{"formula": "Pd4TeSe3I8", "sg": "Cm", "xc": "rev-vdW-DF2", "remark": "doubtful: the cell and its end members may not have kept one structure", "energy of mixing from PdTeI2 and PdSeI2 in the P21/m structure [meV/atom]": -0.882}